Crystal  System  Method  Weight of Os-centered 6s orbitals in the relaxed anion's excess-electron orbital [%]  Weight of Os-centered 5d orbitals in the relaxed anion's excess-electron orbital [%]  rms radius of the added electron's orbital at the anion equilibrium geometry [Å]
gaseous OsF2  name: osmium difluoride  ωB97M-V//ωB97X-D3(BJ)  65  33  1.7